First-principles data

Calculations on gaseous AsHI (name: hydridoiodoarsenic) with CCSD(T)//ωB97X-D3(BJ) (remark: not checked against measurements; probably a little low, as the bonds to iodine come out too short) yield a vertical EA of 1.60 eV and a vertical detachment energy of the anion of 1.74 eV.
With r²SCAN-D4//ωB97X-D3(BJ), we obtain for gaseous TaO (name: tantalum monoxide) (remark: not checked against measurements; includes a large, rough spin-orbit shift) a vertical EA of 0.83 eV, an electron affinity E(optimized neutral) − E(optimized anion) of 0.87 eV and a vertical detachment energy of the anion of 0.93 eV.
With r²SCAN-D4//ωB97X-D3(BJ), we obtain for gaseous SnI3 (name: tin triiodide) (remark: not checked against measurements; probably a little low, as the bonds to iodine come out too short) a vertical EA of 3.02 eV and a vertical detachment energy of the anion of 3.86 eV.
Calculations on gaseous HfCl3I (name: trichloroiodohafnium) with ωB97M-V//ωB97X-D3(BJ) (remark: not checked against measurements; probably a little low, as the bonds to iodine come out too short) yield a vertical EA of 0.89 eV and a vertical detachment energy of the anion of 2.27 eV.
Calculations on gaseous SeI (name: selenium monoiodide) with PBE0-D3(BJ)//ωB97X-D3(BJ) (remark: not checked against measurements; probably a little low, as the bonds to iodine come out too short) yield a vertical EA of 2.28 eV and a vertical detachment energy of the anion of 2.40 eV.
With B2GP-PLYP-D3(BJ)//ωB97X-D3(BJ), we obtain for gaseous AlF2Cl (name: chlorodifluoroaluminium) (remark: not checked against measurements) a vertical EA of 0.13 eV, an electron affinity E(optimized neutral) − E(optimized anion) of 1.07 eV and a vertical detachment energy of the anion of 2.33 eV.
With CCSD(T)//ωB97X-D3(BJ), we obtain for gaseous Ru(allyl) (name: (allyl)ruthenium) (remark: not checked against measurements; lacks the spin-orbit correction) a vertical EA of 0.45 eV.
With r²SCAN-D4//ωB97X-D3(BJ), we obtain for gaseous Pd(hfac)2 (name: bis(hexafluoroacetylacetonato)palladium) (remark: not checked against measurements; an electronic state is unsure) a vertical EA of 1.87 eV.
Calculations on gaseous AlF3 (name: aluminium trifluoride) with ωB97M-V//ωB97X-D3(BJ) (remark: not checked against measurements) yield a vertical EA of 0.13 eV, an electron affinity E(optimized neutral) − E(optimized anion) of 0.83 eV and a vertical detachment energy of the anion of 1.98 eV.
With ωB97M-V//ωB97X-D3(BJ), we obtain for gaseous InF2I (name: difluoroiodoindium) (remark: not checked against measurements; probably a little low, as the bonds to iodine come out too short) a vertical EA of 1.22 eV and a vertical detachment energy of the anion of 3.34 eV.
Calculations on gaseous SnMeI3 (name: triiodo(methyl)tin) with ωB97M-V//ωB97X-D3(BJ) (remark: not checked against measurements; probably a little low, as the bonds to iodine come out too short) yield a vertical EA of 0.89 eV and a vertical detachment energy of the anion of 2.91 eV.
Calculations on gaseous PN (name: phosphorus mononitride) with B2GP-PLYP-D3(BJ)//ωB97X-D3(BJ) (remark: not checked against measurements) yield a vertical EA of -0.06 eV, an electron affinity E(optimized neutral) − E(optimized anion) of 0.04 eV and a vertical detachment energy of the anion of 0.04 eV.